crystal	space group	theory	volume [Å³ per atom]
YTe3	Cmcm	r2SCAN+D4	30.2